When hexagonal TiPo (space group P6₃/mmc, #194) is calculated with rev-vdW-DF2, the density of states within about 0.2 eV of the Fermi level is 0.860 states/eV per atom and the mean Fermi velocity is 1.924 10⁵ m/s. When the Ga_Pt defect in tetragonal platinum silicide (Pt₂Si) (space group I4/mmm, #139) (dopant: Ga, 3.12%) is calculated with HSE06, the density of states within about 0.4 eV of the Fermi level is 0.239 states/eV per atom. When a (100) film of Pd2ZnIn2 (about 10 Å thick (on the ordered crystal's own axes)) is calculated with HSE06, the density of states within about 0.2 eV of the Fermi level is 0.356 states/eV per atom. When the Pb_Ge defect in tetragonal strontium platinum aluminum germanide (Sr₂Pt₃Al₄Ge) (space group P4̄m2, #115) (on 1 of 4 sublattice sites) is calculated with PET-OMat-S (machine-learned potential), the substitution energy is 0.91 eV. We ran PBEsol on rhombohedral intermetallic ScPt₂Zn₂Ga₂ (space group R3̄m, #166) and found that its density of states within about 0.2 eV of the Fermi level is 0.451 states/eV per atom, its shear modulus (Hill average) is 30.76 GPa, its Young's modulus (Hill average) is 85.76 GPa, its elastic constant C11 is 201.8 GPa, its elastic constant C12 is 130.0 GPa and its elastic constant C13 is 82.87 GPa. We ran PBEsol+DMFT on orthorhombic Hf₂TiSnZn₂N₂ (space group Amm2, #38) and found that its largest lasting moment of a d shell in the paramagnet is 0.139 μB, its largest instantaneous moment of a d shell is 1.510 μB and its mass enhancement of the quasiparticles is 1.077. We ran optB88-vdW on monoclinic tantalum tin sulfide (TaSn₃S₈) (space group P2/m, #10) and found that its density of states within about 0.4 eV of the Fermi level is 0.172 states/eV per atom. We ran r²SCAN+SOC on Cd substituting for Ag (next to 8 Ag and 4 Au) in AuAg2 (space group Fddd) (1 in 16) and found that its density of states within about 0.4 eV of the Fermi level is 0.275 states/eV per atom. We ran HSE06 on the (100) triclinic intermetallic Ag₇Cu₂ surface (space group P1̄, #2) (film 9.6 angstroms in thickness) (remark: doubtful: a label or description may not fit the structure that was computed) and found that its density of states within about 0.2 eV of the Fermi level is 0.289 states/eV per atom. We ran HSE06 on monoclinic sodium zirconium titanium fluoride (NaZr₂TiF₁₁) (space group C2/m, #12) and found that its calculated widest gap near the Fermi level is 6.654 eV, its calculated gap between filled and empty levels is 1.441 eV and its largest spin moment on one atom is 1.671 μB. When tetragonal intermetallic Ca₄Mg (space group I4/m, #87) is calculated with r2SCAN, the lattice constant a is 9.757 Å, the lattice constant c is 4.062 Å, the density is 1.585 g/cm³, the mean distance to the nearest neighbour is 3.449 Å and the shortest distance between two atoms is 3.449 Å. When the neutral Srᵢ defect in tetragonal intermetallic Sr₃ScIn₁₂ (space group P4/mmm, #123) (32-atom supercell) is calculated with LDA, the density of states within about 0.4 eV of the Fermi level is 0.520 states/eV per atom. We ran LDA on a two-dimensional crystal of orthorhombic PdGeS₃ (space group Cmc2₁, #36) (2 layers thick) and found that its calculated smallest direct gap is 1.039 eV. We ran PBEsol on the (110) tetragonal intermetallic Ti₂CrRh surface (space group P4/mmm, #123) (film 6.4 angstroms in thickness) and found that its calculated band gap is 0.00 eV. We ran LDA on the (001) tetragonal intermetallic Zr₄Al surface (space group I4/m, #87) (film 8.5 angstroms in thickness) and found that its density of states within about 0.2 eV of the Fermi level is 1.304 states/eV per atom. When the neutral V_C defect in rhombohedral RbCrC₂O₆ (space group R3̄, #148) (40-atom supercell) is calculated with PBEsol, the net spin moment of the cell is 8 μB and the largest spin moment on one atom is 2.516 μB. When the (110) tetragonal intermetallic BaYIn₂ surface (space group P4/mmm, #123) (film 11.0 angstroms in thickness) is calculated with r²SCAN+SOC, the density of states within about 0.2 eV of the Fermi level is 0.490 states/eV per atom. We ran r2SCAN on BaAgGa6 (space group P4/mmm) and found that its lattice constant a is 4.603 Å and its lattice constant c is 7.944 Å. We ran rVV10 on a neutral Ti-on-I antisite in TiBr2I (space group Ama2) (32-atom cell, from the pure elements) and found that its defect formation energy is 2.91 eV. When the In_Ga defect in tetragonal lanthanum rhodium gallium germanide (LaRh₂GaGe) (space group I4mm, #107) (on 1 of 5 sublattice sites) is calculated with PET-OMat-S (machine-learned potential), the substitution energy is 0.93 eV. When the S_Se defect in hexagonal niobium manganese selenide (Nb₃MnSe₆) (space group P6₃22, #182) (on 1 of 24 sublattice sites) is calculated with r2SCAN, the substitution energy is -0.47 eV. When the neutral V_Te defect (site 5 of 6) in monoclinic SnGe₆STe₆ (space group Cm, #8) (42-atom supercell) is calculated with LDA, the net spin moment of the cell is 0.001 μB and the largest spin moment on one atom is 0.000 μB. We ran HISS on a (100)-oriented surface of monoclinic titanium selenide (Ti₂Se) (space group C2/m, #12) (film 13.7 angstroms in thickness) and found that its work function is 4.23 eV. When a two-dimensional crystal of monoclinic W₂ReS₄Se₂ (space group Cm, #8) (1 ML) is calculated with SG4 (remark: doubtful), the work function is 3.92 eV.